Simulation summary

PBEsol on HSE06 geometries run on hexagonal gallium mononitride, Li_Ga–Sc_Ga complex, charge -1, spin 1/2, about C1 symmetry, nucleus: Ga with 4 N at 1.92 to 1.95 Å, 1.95 Å from the atom with the most spin (remark: the isotropic part lacks core polarization) finished: gallium-69 contact hyperfine constant = -68.1 MHz, Ga-69 dipolar hyperfine constant A_dip (A∥ = A_iso + 2A_dip) = 2.55 MHz